compound; space group; system; functional; remark; surface energy [J/m²]
trigonal Ti3Co2Cu(10-10) surface; P-3m1; 14.5 Å thick; LDA; doubtful: it includes the strain energy of another functional's geometry; 2.38
rhombohedral Cd4ZnSe2Te3(11-20) surface; R3m; 8.8 Å thick; optPBE-vdW; doubtful: it includes the strain energy of another functional's geometry; 0.31
cubic CuZnBi(110) surface; F-43m; 4.4 Å thick; HISS; doubtful: it includes the strain energy of another functional's geometry; 0.22
orthorhombic HgZn4STe4(100) surface; Imm2; 8.5 Å thick; PBEsol; -; 0.30
orthorhombic AgInTiS3(010) surface; Cmcm; 22.7 Å thick; HSE06; doubtful: it includes the strain energy of another functional's geometry; 0.35
monoclinic Sc8C2O(110) surface; C2/m; 11.2 Å thick; LDA; doubtful: it includes the strain energy of another functional's geometry; 1.56
Mg2YPd4Al; R-3m; (10-10) surface, 5.2 Å film; PBEsol; -; 1.36
orthorhombic Cs2PbBrI3(001) surface; Immm; 9.5 Å thick; r²SCAN; -; 0.08